With r2SCAN+rVV10, we obtain for the reaction Si-F + HF → Si-F + HF of one molecule with one Si-F bond in FSG dielectric (SiOF) with [F] = 7 at.% (Si36F8O68) (single representative site, d(Si–F) = 1.59 Å, attacked Si coordination: 1 F + 3 O, leaving F coordination: 1 Si) (remark: this method missed its lab check on reaction energies; the glass is a bond-switching model; an exchange, so it measures only a rearrangement of the glass) a reaction free energy (25 °C, 1 bar of each gas, by-product in the gas phase) of 0.00 eV, a reaction free energy (400 °C, 1 bar of each gas, by-product in the gas phase) of 0.00 eV and a reaction free energy (900 °C, 1 bar of each gas, by-product in the gas phase) of 0.00 eV.
With r2SCAN+rVV10, we obtain for the reaction Si-H + HF → Si-F + H2 of one molecule with one Si-H bond in Si44N62H26 supercell representing amorphous SiN:H with 20 at% H (single representative site, d(Si–H) = 1.49 Å, attacked Si coordination: 1 H + 3 N, leaving H coordination: 1 Si) (remark: this method missed its lab check on reaction energies; the glass is a bond-switching model) a reaction free energy (25 °C, 1 bar of each gas, by-product in the gas phase) of -1.62 eV, a reaction free energy (400 °C, 1 bar of each gas, by-product in the gas phase) of -1.54 eV and a reaction free energy (900 °C, 1 bar of each gas, by-product in the gas phase) of -1.46 eV.